formula; symmetry; case; method; orientationally averaged effective hole mass (harmonic average) [mₑ]
orthorhombic BaO₃Sr₃; Imm2, #44; +0.5% (001) biaxial strain; BEEF-vdW; 0.564